Calculated properties

tungsten thermal ALD on the W(110) surface by alternating WOCl4 and (CH3)2NNH2 pulses, doses: 10 Pa for 2 s then 100 Pa for 10 s, with 5 s purges | a mean-field microkinetic model on optB88-vdW//rev-vdW-DF2 (worse than guessing on published processes) (remark: this model missed its lab check; no growth of W, with solid C favoured; that may be false, as this functional puts deposition too far uphill) | net W growth per cycle at 100 °C: 0.00 atoms/nm²